First-principles data

Formula  Space group  System  Method  Result  expt.
cubic K3AgBr4  Pm-3m, no. 221  -  HSE06, on r2SCAN+rVV10's cells  rate of change of the HSE06 band gap with pressure -25.6 meV per GPa  -
tetragonal CaUTe2  P4/mmm, no. 123  -  PBE  cell volume per atom 28.0 Å^3/atom  -
rhombohedral La2Ni9Zn8  R-3m, no. 166  -  r²SCAN  net magnetization 0.00 Bohr magnetons per atom  -
CsRbGeF6  F-43m  -  HSE06  net magnetization 0.00 Bohr magnetons per atom  -
orthorhombic LiCaSi2  Pnma, no. 62  -  PBE  formation energy from the elements -0.41 eV/atom  -
tetragonal Tl2TeI6  P4/mnc, no. 128  -  r2SCAN+rVV10  D_calc 5.99 g/cm³; formation energy with respect to competing phases 21 meV atom⁻¹; cohesive energy 2.17 eV/atom  -
hexagonal LiSrBi  P63/mmc, no. 194  -  r2SCAN+rVV10  D_calc 5.76 g/cm³; formation energy with respect to competing phases 12 meV atom⁻¹; cohesive energy 3.04 eV/atom  -
tetragonal CuFeS2  I-42d, no. 122  share: 10  HSE06 with 10% exact exchange  band gap calculated using HSE06 with 10% Hartree–Fock exchange 0.57 eV  band gap 0.53 eV (chalcopyrite, 298 K)
ThMn12-type YFe12  -  -  r²SCAN  cell volume per atom 13.2 Å^3/atom  -
orthorhombic Zr2TiW3  Cmcm, no. 63  -  PBE  formation energy from the elements -0.09 eV/atom  -
orthorhombic Na2Ta3W6H11  Imm2, no. 44  -  r²SCAN  cell volume per atom 10.4 Å^3/atom  -
tetragonal BaRh4P4  P4/mmm, no. 123  -  r2SCAN+rVV10  D_calc 6.60 g/cm³; formation energy with respect to competing phases 84 meV atom⁻¹; cohesive energy 5.29 eV/atom; N(E_F) 0.41 per eV per atom  -
tetragonal KLaMo2O8  I-4, no. 82  -  r²SCAN  cell volume per atom 14.8 Å^3/atom  -
Cs4GeS4  P42/nmc  -  PBE  D_calc 3.54 g/cm³; formation energy with respect to competing phases -34 meV atom⁻¹; cohesive energy 3.16 eV/atom  -
cubic ThRuTe  F-43m, no. 216  -  HSE06  calculated energy band gap 0.73 eV  -
C15 NbCr2  Fd-3m, no. 227  -  r²SCAN  D_calc 7.92 g/cm³; formation energy with respect to competing phases 151 meV atom⁻¹; cohesive energy 4.32 eV/atom; N(E_F) 0.99 per eV per atom  density 7.7 g/cm³ (C15, 298 K)
monoclinic Ga2S3  P21/c, no. 14  -  HSE06  calculated energy band gap 3.47 eV  Ga2S3 (α): band gap 3.42 eV (77 K, transmission and reflectivity)
tetragonal CrSeCl  I41md, no. 109  -  r²SCAN  maximum magnetic moment on an individual atom 2.96 μB; μ_0M_s 0.53 T; energy of the lowest non-ferromagnetic order relative to the ferromagnetic state 17 meV per magnetic atom  -
Mg3NiO4  Pm-3m  element: Ni  PBEsol+U+V (U and V by linear response)  fundamental gap from Hubbard-corrected PBEsol (PBEsol+U+V) 4.20 eV  -
cubic Co2NbGa  Fm-3m, no. 225  j: 0.44, double counting: fixed, kelvin: 600  PBEsol+DMFT at 600 K with J = 0.44 eV and a fixed double counting, paramagnetic  paramagnetic DMFT band gap 0.0 eV; DMFT mass enhancement 1.6; DMFT Sommerfeld coefficient per mole of formula units 20.9 mJ/(mol K²); largest screened local moment along one axis from paramagnetic DMFT 0.4 μB; maximum instantaneous local moment along a single axis (DMFT) 1.68 μB  -
monoclinic Fe5V3O12  C2, no. 5  -  r2SCAN+U  maximum magnetic moment on an individual atom 3.86 μB; μ_0M_s 0.16 T; energy of the lowest non-ferromagnetic order relative to the ferromagnetic state -47.9 meV per magnetic atom  -
triclinic Tl2SeO3  P-1, no. 2  -  a learned potential, which relaxed it where DFT didn't  equilibrium volume predicted by a machine-learned interatomic potential 19.71 Å^3/atom; formation energy from geometry optimization with a machine learning interatomic potential alone -0.908 eV/atom; ML-predicted energy above hull at the ML-relaxed geometry -54 meV atom⁻¹  -
orthorhombic Li7ONTe  Ima2, no. 46  -  r²SCAN  formation energy from the elements -1.12 eV/atom  -
monoclinic AgF2  C2/m, no. 12  -  r2SCAN+rVV10  D_calc 6.14 g/cm³; formation energy with respect to competing phases 83 meV atom⁻¹; cohesive energy 2.91 eV/atom  AgF2 (orthorhombic, Pbca): density 5.942 g/cm³